{"compound": "(110) surface of silicon with every outermost atom terminated by a single fluorine atom", "system": "etch step (*Si)(*SiF)2SiF + HCl(g) → (*Si)(*SiF)SiClF + *SiHF (HCl breaking the Si-Si chain bond), cell area 1.25 nm²", "method": "transition-state theory on r²SCAN+rVV10", "remark": "this method missed its lab check on barriers", "common logarithm of the rate in s⁻¹ per empty site for crossing the barrier from the gas at 1 Torr and 25 °C": -23.9, "common logarithm of the rate in s⁻¹ per empty site for crossing the barrier from the gas at 1 Torr and 250 °C": -12.4, "common logarithm of the rate in s⁻¹ per empty site for crossing the barrier from the gas at 1 Torr and 600 °C": -6.2, "log10 of the rate constant in s⁻¹ for reaction from the adsorbed state at 25 °C": -18.1, "log10 of the rate constant in s⁻¹ for reaction from the adsorbed state at 250 °C": -5.3}